{"formula": "amorphous InGaZnO4", "case": "Ga atom (bonded to 4 O; 3.91 Å from the defect) at an O vacancy (charge +2; the missing O was bonded to 2 In and 2 Zn; nearest metals Zn at 2.2 Å, In at 2.3 Å, In at 2.4 Å, Zn at 2.5 Å and Zn at 3.4 Å)", "xc": "r2SCAN meta-GGA", "remark": "not checked against measurements; a learned potential made the glass; without the cell's charged background, about 0.2 eV higher per unit of positive charge; with the core hole its sign may differ", "initial-state Ga 1s core-level binding energy shift relative to the Ga average in the defect-free film [eV]": 0.02, "initial-state contribution to the Ga 1s binding energy shift, referenced to the same atom with no defect present [eV]": 0.07}
{"formula": "amorphous-phase Ga2O3", "case": "Ga atom (bonded to 4 O; 2.83 Å from the defect) at an O vacancy (charge +2; the missing O was bonded to 3 Ga; nearest metals Ga at 2.6 Å, Ga at 2.8 Å, Ga at 2.8 Å, Ga at 3.0 Å and Ga at 3.2 Å)", "xc": "r2SCAN meta-GGA", "remark": "not checked against measurements; a learned potential made the glass; without the cell's charged background, about 0.2 eV higher per unit of positive charge; with the core hole its sign may differ", "initial-state Ga 1s core-level binding energy shift relative to the Ga average in the defect-free film [eV]": -0.07, "initial-state contribution to the Ga 1s binding energy shift, referenced to the same atom with no defect present [eV]": 0.03}